Computed values

Q: What does DFT-r2SCAN give for monoclinic Mn₂CoNi₁₂ in C2/m, #12?
A: The density is 8.822 g/cc, the ⟨d_NN⟩ is 2.467 Å, the a is 4.325 Å, the b-axis lattice constant is 7.488 Å, the lattice constant c is 10.25 Å and the β (conventional cell) is 98.07 degrees.